Simulation summary

Q: What does r2SCAN ΔSCF on r2SCAN+rVV10 geometries give for an N atom (bonded to 2 C, and to Si of the surface) of intact adsorbed imidazole on non-crystalline SiO<sub>2</sub> carrying 4.1 fluorine atoms per nm² of surface (0.69 nm⁻² coverage) (remark: its lab check passed, but had no case like this; one small patch, and a learned potential made the glass; the surface is metastable, as it has a lower form)?
A: The N 1s XPS binding energy referred to the vacuum level of the surface before adsorption and calibrated to a single measured peak is 406.70 eV.

Q: What does PBEsol ΔSCF on r2SCAN+rVV10 geometries give for a surface N atom (bonded to 2 H, and to C of the adsorbate; donating an H bond to N; 0.5 Å below the adsorbate-free surface's top heavy atom) beside reacted Mo(CO)6 (turned into C6H2MoNO6 (with NH2 from the slab, on Si)) on amorphous Si<sub>3</sub>N<sub>4</sub> slab terminated by NH<sub>2</sub> (4.3 nm⁻²) and NH (4.3 nm⁻²) (0.86 nm⁻² coverage) (remark: its lab check passed, but had no case like this; one small patch, and a learned potential made the glass; the surface is metastable, as it has a lower form; other products may be lower)?
A: The N 1s XPS binding energy referred to the vacuum level of the surface before adsorption and calibrated to a single measured peak is 403.80 eV and the N 1s binding energy shift relative to the substrate peak is 2.63 eV.